DFT results

Crystal & Symmetry & Method & Remark & Result \\
\hline
SnSi5 & Imm2 & DFT (r2SCAN) & - & hole mass (harmonic mean over directions) 0.197 m_e; shear modulus (Hill average) 58.55 GPa; Young's modulus (Hill average) 142.7 GPa; Poisson's ratio (Hill average) 0.219; Vickers hardness (empirical estimate) 8.841 GPa \\
silver indium gallium selenide Ag$_{2}$InGaSe$_{4}$ & I-42m & r2SCAN+SOC & doubtful: the gap is so narrow that the bands may be inverted & hole mass (harmonic mean over directions) 0.106 m_e \\
Cs$_{2}$ThPbSeS$_{3}$ & Pm & r2SCAN+SOC & doubtful & hole mass (harmonic mean over directions) 0.563 m_e \\
K2TeI6 & Fm-3m & r2SCAN+D3(BJ)-ATM & doubtful & hole mass (harmonic mean over directions) 0.812 m_e \\
intermetallic MgTiRhGa & F-43m & LDA (VWN) & - & hole mass (harmonic mean over directions) 0.914 m_e \\
KLaSe2 & R-3m & MS2 & - & hole mass (harmonic mean over directions) 0.675 m_e \\
Fr2PI3Br2 & Cm & DFT (PBEsol) & doubtful & hole mass (harmonic mean over directions) 1.669 m_e \\
Al1 Cu2 S3 Sc1 Se1 & P1, No. 1 & DFT (r2SCAN) & doubtful & hole mass (harmonic mean over directions) 1.746 m_e \\
In$_{2}$GaAlSb$_{2}$P$_{2}$ & P1 & DFT (PBEsol) & - & hole mass (harmonic mean over directions) 0.106 m_e; shear modulus (Hill average) 31.46 GPa; Young's modulus (Hill average) 80.34 GPa; highest zone-centre vibration of the computed cell 411.3 cm⁻¹; energy of mixing from In2GaAlP4 and In2GaAlSb4 in the I-4 structure 25.08 meV/atom; Poisson's ratio (Hill average) 0.277 \\
cesium gold bromide Cs$_{3}$AuBr$_{2}$ & I4/mmm & DFT (PBEsol) & - & hole mass (harmonic mean over directions) 0.797 m_e; shear modulus (Hill average) 5.34 GPa; Young's modulus (Hill average) 13.90 GPa; elastic constant C11 18.58 GPa; elastic constant C12 13.35 GPa \\
scandium indium aluminum nitride ScIn$_{2}$AlN$_{4}$ & R3m & DFT (LDA) & doubtful & hole mass (harmonic mean over directions) 0.714 m_e \\
zinc aluminum indium oxide Zn$_{2}$Al$_{3}$InO$_{8}$ & R-3m & DFT (r2SCAN) & - & hole mass (harmonic mean over directions) 1.771 m_e; highest zone-centre vibration of the computed cell 716.4 cm⁻¹; energy of mixing from ZnAl2O4 and ZnIn2O4 in the Fd-3m structure 51.30 meV/atom \\
CaThI4Br2 & C2 & r2SCAN+D3(BJ) & doubtful & hole mass (harmonic mean over directions) 1.353 m_e \\
barium hafnium nitride BaHfN$_{2}$ & I-42d & DFT (PBEsol) & - & hole mass (harmonic mean over directions) 0.797 m_e; shear modulus (Hill average) 30.56 GPa; Young's modulus (Hill average) 82.26 GPa; elastic constant C11 185.0 GPa; elastic constant C12 67.60 GPa \\
La4N2O3 & C2/m & DFT (r2SCAN) & doubtful & hole mass (harmonic mean over directions) 1.360 m_e \\
lithium barium selenide Li$_{2}$BaSe$_{2}$ & I4/mmm & DFT (PBEsol) & - & hole mass (harmonic mean over directions) 0.543 m_e; shear modulus (Hill average) 24.95 GPa; Young's modulus (Hill average) 62.28 GPa; elastic constant C11 89.92 GPa; elastic constant C12 10.95 GPa \\
CSbO$_{3}$ & R-3m & DFT (LDA) & doubtful & hole mass (harmonic mean over directions) 0.446 m_e \\
scandium yttrium aluminum nitride Sc$_{4}$YAl$_{3}$N$_{8}$ & R3m & r2SCAN+D3(BJ) & - & hole mass (harmonic mean over directions) 0.445 m_e \\
AlSiSe & R-3m & r2SCAN+rVV10 & - & hole mass (harmonic mean over directions) 0.407 m_e \\
TlMgZnBO$_{3}$Br$_{2}$ & R3 & DFT (PBEsol) & - & hole mass (harmonic mean over directions) 2.410 m_e; shear modulus (Hill average) 12.30 GPa; Young's modulus (Hill average) 33.11 GPa; elastic constant C11 87.38 GPa; elastic constant C12 37.84 GPa \\
Ca$_{2}$Zn$_{3}$SSe$_{4}$ & R3m & DFT (r2SCAN) & - & hole mass (harmonic mean over directions) 0.510 m_e \\
calcium aluminum niobium oxide Ca$_{2}$AlNbO$_{6}$ & I4/m & DFT (PBEsol) & doubtful & hole mass (harmonic mean over directions) 1.885 m_e \\
MgZnSiO$_{4}$ & Imma & AK13 & - & hole mass (harmonic mean over directions) 1.065 m_e \\
InGa$_{3}$S$_{2}$Se$_{4}$ & P1 & DFT (r2SCAN) & doubtful & hole mass (harmonic mean over directions) 1.204 m_e \\
K2ScSbTe2S2 & P2/m & DFT (LDA) & - & hole mass (harmonic mean over directions) 0.421 m_e \\
AsSAt & P2$_{1}$/m & HLE16 & doubtful & hole mass (harmonic mean over directions) 0.375 m_e \\
Ac1 As4 Cs1 K1 La1 Li4 & Cm, No. 8 & DFT (r2SCAN) & - & hole mass (harmonic mean over directions) 0.405 m_e; shear modulus (Hill average) 22.96 GPa; Young's modulus (Hill average) 55.26 GPa; highest zone-centre vibration of the computed cell 381.0 cm⁻¹; energy of mixing from K2Li4LaAcAs4 and Cs2Li4LaAcAs4 in the C2/m structure 9.860 meV/atom; Poisson's ratio (Hill average) 0.204 \\
barium aluminum indium oxide Ba$_{2}$AlInO$_{5}$ & Fmm2 & DFT (r2SCAN) & doubtful & hole mass (harmonic mean over directions) 2.494 m_e \\
TePBr & P3m1 & DFT (LDA) & - & hole mass (harmonic mean over directions) 0.541 m_e; shear modulus (Hill average) 23.21 GPa; Young's modulus (Hill average) 57.68 GPa; elastic constant C11 96.62 GPa; elastic constant C12 23.59 GPa \\
ordered CdS$_{0.75}$Te$_{0.25}$ & Pmn2$_{1}$ & DFT (PBEsol) & - & hole mass (harmonic mean over directions) 0.271 m_e; shear modulus (Hill average) 16.05 GPa; Young's modulus (Hill average) 43.88 GPa; highest zone-centre vibration of the computed cell 284.0 cm⁻¹; Poisson's ratio (Hill average) 0.367; longitudinal speed of sound in a polycrystal 3.829 km/s \\
LaPbO$_{2}$Br & I4mm & mTASK & - & hole mass (harmonic mean over directions) 2.357 m_e \\
AsSeCl & P3m1 & rVV10 & - & hole mass (harmonic mean over directions) 0.736 m_e; shear modulus (Hill average) 18.88 GPa; Young's modulus (Hill average) 47.73 GPa; elastic constant C11 84.16 GPa; elastic constant C12 24.39 GPa \\